According to MS1, NaAlI4 [I-4] has a conduction-band effective mass of 0.51 m_e. According to TASK, LuCl2Br [C2/m] has a conduction-band effective mass of 1.06 m_e.